Simulation summary

r2SCAN+D3(BJ) predicts that elemental chlorine (space group Cmce, #64) has a calculated VBM–CBM gap of 2.71 eV.